Calculated properties

formula  space group  method  calculated energy band gap [eV]
V4MoAl  P4/mmm  DFT-LDA  0.00